Computed values

(101) face of α-cristobalite (SiO2) bearing 4.9 single silanols (≡Si–OH) per square nanometre, reaction Sn-O-H* + InMe3 → Sn-O-InMe2* + CH4 (next cycle's ligand exchange; following O-H* + SnCl4 → O-SnCl3* + HCl and then O-SnCl3* + H2O → O-SnCl2(OH)* + HCl and then O-SnCl2(OH)* + H2O → O-SnCl(OH)2* + HCl and then O-SnCl(OH)2* + H2O → O-Sn(OH)3* + HCl; the grafted Sn is bonded to one O and one OH of the surface), simulation cell of area 1.63 nm²
functional: transition-state theory on HSE06-D3(BJ)//r2SCAN+rVV10
remark: r2SCAN+rVV10 missed its lab check on barriers; other bonds change too; the starting surface has a lower form
log10 reaction rate (s⁻¹ per free site, from the gas, 1 Torr, 100 °C): 4.4
log10 reaction rate (s⁻¹ per free site, from the gas, 1 Torr, 200 °C): 3.3
log10 reaction rate (s⁻¹ per free site, from the gas, 1 Torr, 300 °C): 2.6
log10 reaction rate (s⁻¹ per free site, from the gas, 1 Torr, 400 °C): 2.2
base-10 logarithm of the forward reaction rate constant (s⁻¹) from the adsorbed complex at 100 °C: 4.4
base-10 logarithm of the forward reaction rate constant (s⁻¹) from the adsorbed complex at 200 °C: 5.9